DFT results

| crystal | space group | method | result |
|---|---|---|---|
| Sn2(SO4)3 | P-1 | HSE06 | electronic contribution to the dielectric constant 2.85; refractive index (RI) 1.69; linear birefringence 0.052; normal-incidence reflectivity from ε_∞ 0.066; electronic polarizability α_e 21.2 Å³ per formula unit |
| Ruddlesden-Popper K₃Ni₂F₇ | - | r²SCAN+U and HSE06 | electronic contribution to the dielectric constant 2.17; ε_ionic 3.81; refractive index (RI) 1.47; linear birefringence 0.010; normal-incidence reflectivity from ε_∞ 0.037; electronic polarizability α_e 11.4 Å³ per formula unit |
| AlAsO₃ | R3̄ | HSE06 | electronic contribution to the dielectric constant 3.24; refractive index (RI) 1.80; linear birefringence 0.115; normal-incidence reflectivity from ε_∞ 0.082; electronic polarizability α_e 6.30 Å³ per formula unit |
| Ga₄SnSb₂Te | I4̄2m | r²SCAN and r²SCAN+rVV10 | electronic contribution to the dielectric constant 15.6; ε_ionic 1.80; refractive index (RI) 3.96; linear birefringence 0.030; normal-incidence reflectivity from ε_∞ 0.356; electronic polarizability α_e 45.9 Å³ per formula unit |
| LaNiO₂(O₂) | P1̄ | HSE06 | electronic contribution to the dielectric constant 4.86; refractive index (RI) 2.20; linear birefringence 0.453; normal-incidence reflectivity from ε_∞ 0.141; electronic polarizability α_e 10.4 Å³ per formula unit |
| CaGeTe₂ | Pm | HSE06 | electronic contribution to the dielectric constant 11.8; refractive index (RI) 3.44; linear birefringence 0.694; normal-incidence reflectivity from ε_∞ 0.302; electronic polarizability α_e 22.8 Å³ per formula unit |
| tetragonal spinel CoMn₂O₄ | - | r²SCAN+U and HSE06 | electronic contribution to the dielectric constant 4.88; ε_ionic 6.11; refractive index (RI) 2.21; linear birefringence 0.295; normal-incidence reflectivity from ε_∞ 0.142; electronic polarizability α_e 10.3 Å³ per formula unit |
| Bi₄Te₅S | Cm | r²SCAN and r²SCAN+rVV10 | electronic contribution to the dielectric constant 22.2; ε_ionic 60.0; refractive index (RI) 4.72; linear birefringence 1.000; normal-incidence reflectivity from ε_∞ 0.423; electronic polarizability α_e 70.3 Å³ per formula unit |